{"formula": "rock-salt InAs", "sg": "Fm-3m", "case": "-4.5% uniaxial strain along [110]", "xc": "HISS", "remark": "doubtful", "energy relative to the unstrained cell [meV/atom]": 12.20}
{"formula": "orthorhombic Ca4MgTe5", "sg": "Immm", "case": "+2% biaxial strain in the (001) plane, other dimensions held", "xc": "GGA-PBEsol", "energy relative to the unstrained cell [meV/atom]": 7.159, "mean in-plane stress, positive in tension [GPa]": 1.821}
{"formula": "tetragonal ordered Ga0.5Al0.5N", "sg": "P4/mmm", "case": "-1% biaxial strain in the (100) plane", "xc": "PBEsol+D3(BJ)", "energy relative to the unstrained cell [meV/atom]": 3.632, "mean in-plane stress, positive in tension [GPa]": -6.589}
{"formula": "rhombohedral ordered Mg0.2Zn0.8S0.6Se0.4", "sg": "R3m", "case": "+1.2% uniaxial strain along [1-100]", "xc": "GGA-PBEsol", "energy relative to the unstrained cell [meV/atom]": 0.738, "uniaxial stress, positive in tension [GPa]": 0.939}
{"formula": "trigonal Ga6Se5S", "sg": "P3m1", "case": "+2.4% uniaxial strain along [1-100], other dimensions held", "xc": "r²SCAN+D3(BJ)", "energy relative to the unstrained cell [meV/atom]": 4.441, "uniaxial stress, positive in tension [GPa]": 2.419}
{"formula": "trigonal ordered Sc0.25Ga0.25Al0.5N", "sg": "P3m1", "case": "-1% uniaxial strain along [0001]", "xc": "SCAN", "energy relative to the unstrained cell [meV/atom]": 0.952, "uniaxial stress, positive in tension [GPa]": -2.654}
{"formula": "WZ GaAs", "case": "+6.75% shear strain between [0001] and [11-20]", "xc": "PET-MAD-S 1.6 (machine-learned potential)", "energy relative to the unstrained cell [meV/atom]": 10.88, "shear stress [GPa]": 2.291}
{"formula": "rock-salt BaO", "case": "+0.8% uniaxial strain along [001]", "xc": "SevenNet-0 (machine-learned potential)", "energy relative to the unstrained cell [meV/atom]": 0.350, "uniaxial stress, positive in tension [GPa]": 0.628}
{"formula": "tetragonal Ag2ZnSiS4", "sg": "I-4", "case": "+1.6% uniaxial strain along [110]", "xc": "GGA-PBEsol", "energy relative to the unstrained cell [meV/atom]": 1.070, "uniaxial stress, positive in tension [GPa]": 1.062}
{"formula": "monoclinic KNa2PO3S", "sg": "Cm", "case": "-0.5% biaxial strain in the (001) plane", "xc": "GGA-PBEsol", "energy relative to the unstrained cell [meV/atom]": 0.124, "mean in-plane stress, positive in tension [GPa]": -0.242}
{"formula": "tetragonal Ga2AlN3", "sg": "I-4m2", "case": "-2.25% biaxial strain in the (110) plane, other dimensions held", "xc": "DFT-LDA", "energy relative to the unstrained cell [meV/atom]": 17.78, "mean in-plane stress, positive in tension [GPa]": -11.64}
{"formula": "half-Heusler ZrCoAs", "case": "-2.4% biaxial strain in the (001) plane", "xc": "PET-OMat-S (machine-learned potential)", "energy relative to the unstrained cell [meV/atom]": 18.66, "mean in-plane stress, positive in tension [GPa]": -7.913}
{"formula": "tetragonal CuPN2", "sg": "I-42d", "case": "-1.6% biaxial strain in the (110) plane", "xc": "r²SCAN-L", "energy relative to the unstrained cell [meV/atom]": 6.717, "mean in-plane stress, positive in tension [GPa]": -6.814}
{"formula": "monoclinic ordered Na0.5Li0.5AuPbTe2", "sg": "P2", "case": "-1% uniaxial strain along [100]", "xc": "PET-OMat-S (machine-learned potential)", "energy relative to the unstrained cell [meV/atom]": 0.249, "uniaxial stress, positive in tension [GPa]": -0.245}
{"formula": "orthorhombic ScCoIr2B2", "sg": "Cccm", "case": "+1% biaxial strain in the (010) plane", "xc": "HSE06 hybrid DFT", "energy relative to the unstrained cell [meV/atom]": 3.601, "mean in-plane stress, positive in tension [GPa]": 4.652}
{"formula": "rhombohedral HfSi5C6", "sg": "R3", "case": "+3% biaxial strain in the (0001) plane", "xc": "rMS-RPBEl", "energy relative to the unstrained cell [meV/atom]": 29.34, "mean in-plane stress, positive in tension [GPa]": 13.39}